First-principles data

crystal & space group & case & method & remark & result \\
\hline
C at the Mo(110)/TaN(0001) coincidence interface with Ta-terminated WC-type TaN & - & one solute atom per 1.05 nm², matched at 15:14 surface cells, rotated by 0.4°, TaN strained by 1.4% and -0.7% & RPBE & not checked against measurements; an idealized interface, with no sites tried inside the TaN & segregation energy from interstitial solution in bulk molybdenum to the energetically most favourable site (negative if bound) -1.99 eV \\
SiI$_{2}$OCH(CH$_{2}$N(CH$_{3}$)$_{2}$)(CH$_{3}$) on NiSi$_{2}$(111) with Si termination & - & - & rev-vdW-DF2 & this method missed its lab check & formation energy (against CH4(g), NH3(g), H2O(g), SiH4(g), HI(g) and H2(g)) 0.46 eV \\
perovskite BaTiO3 & - & (110) film at -2% biaxial strain, space group Amm2, pseudocubic axes a ≤ b & PBEsol & not checked against measurements; the cell is polar, so this may be a frozen ferroelectric's response & ionic polarisation using formal charges 20.3 μC/cm2 \\
a-InZnO (In:Zn = 1:1) & - & In atom (bonded to 5 O; 3.53 Å from the defect) at an O vacancy holding one H (charge +1; as H on metal; the missing O was bonded to 1 In and 3 Zn; nearest metals Zn at 1.7 Å, In at 2.2 Å, Zn at 2.4 Å, Zn at 2.5 Å and In at 3.3 Å) & r2SCAN & not checked against measurements; a learned potential made the glass; without the cell's charged background, about 0.2 eV higher per unit of positive charge; with the core hole its sign may differ & initial-state ΔBE(In 1s) vs. the In mean in the defect-free film -0.32 eV; change in the atom's initial-state In 1s binding energy on introducing the defect -0.08 eV \\
monoclinic HfO$_{2}$ & - & H$_{i}$ center, charge -1, no free-carrier scattering, 1e20 defects/cm³ & HSE06 (partly with r2SCAN force constants) + T-matrix and Boltzmann transport & the same calculation in r2SCAN missed its lab check on dopants that give free carriers; the defect's scattering is probably a little low; the host's anharmonic force constants fit less well than usual & mode-averaged phonon-defect scattering rate at 1.5 THz with only the interatomic force constants (IFCs) perturbed 2.9 ns⁻¹; mode-averaged phonon-defect scattering rate at 2 THz with only the interatomic force constants (IFCs) perturbed 21 ns⁻¹; mode-averaged phonon-defect scattering rate at 3 THz with only the interatomic force constants (IFCs) perturbed 38 ns⁻¹; mode-averaged phonon-defect scattering rate at 4 THz with only the interatomic force constants (IFCs) perturbed 42 ns⁻¹; mode-averaged phonon-defect scattering rate at 6 THz with only the interatomic force constants (IFCs) perturbed 58 ns⁻¹; mode-averaged phonon-defect scattering rate at 8 THz with only the interatomic force constants (IFCs) perturbed 83 ns⁻¹ \\
gaseous TaCl4Br & - & name: bromotetrachlorotantalum & ωB97X-D3(BJ) & - & zero-point vibrational energy (ZPVE) 0.170 eV; lowest harmonic vibrational wavenumber 52 cm⁻¹; highest harmonic vibrational frequency 423 cm⁻¹ \\
4H-SiC & P63mc & interstitial Ta, 4H polytype, charge 0, spin 1/2, about C3v symmetry, nucleus: Si with 4 C at 1.86 to 1.88 Å, 4.98 Å from the atom with the most spin, mean of 3 alike & DD-PBE0 on HSE06 geometries & - & N↑ − N↓ in the atom's Voronoi cell 0.003 electrons \\
amorphous Al$_{2}$O$_{3}$ slab carrying 7.2 F atoms per nm² of surface & - & etch step *AlF2 + *O + HF(g) + HF(g) → *AlF2-F + *O-H + HF(g) (HF splitting its H-F bond over AlF2 and O, with a second HF as the proton's relay), at a site with one Al that starts bonded to F at 1.65, F at 1.72, O at 1.79 and O at 1.82 Å, 1.11 nm² cell & HSE06-D3(BJ)//r2SCAN+rVV10 & one patch of a glass that a learned potential made; one site of one small amorphous model; the surface is metastable, as it has a lower form & computed initial thin-slab band gap including surface states 5.53 eV; highest occupied orbital energy of the initial slab on the absolute vacuum scale -9.30 eV; vacuum-referenced lowest unoccupied eigenvalue of the slab prior to the step -3.77 eV; computed band gap of the thin slab at the transition state, including surface states 5.49 eV \\
zinc-blende BP & - & H$_{i}$ center, charge +1, no free-carrier scattering, 1e20 defects/cm³ & r2SCAN + T-matrix and Boltzmann transport & this method missed its lab check on dopants that give free carriers; rough, as an atom is too loosely held to be harmonic; its structure depends on the supercell's size & relative decrease in lattice thermal conductivity κ$_{L}$ at 300 K 55 %; defect-induced thermal resistivity at 300 K 2.6 m K/kW \\
single O atom inserted into amorphous Ti$_{37}$Al$_{27}$C$_{36}$ & - & in one cell, at the most stable site, with nearby atoms Al 1.78, Al 1.79, Ti 1.99 Å away, without zero-point energy & r2SCAN & not checked against measurements; a learned potential made the glass & E$_{sol}$ (most stable site, per atom, vs. triplet O$_{2}$ gas) -4.52 eV \\
interstitial F in amorphous In-Ga-Zn-O with an In:Ga:Zn atomic ratio of 1:3:6 & - & at a site where it rests at charge -1 as a fluoride ion, with F bonded to Zn at 2.00 Å, Zn at 2.19 Å, Zn at 2.26 Å, Fermi level at the conduction band minimum, against ½F2 & HISS & a learned potential made the glass; not checked against measurements; one site in one model & defect formation energy, q = -1 -3.95 eV \\
cubic Li$_{2}$AgSn & F$\bar{4}$3m & - & HSE06 & not checked against measurements & ρ₀ × λ, isotropic constant electron mean free path 12.2 ×10⁻¹⁶ Ω m² \\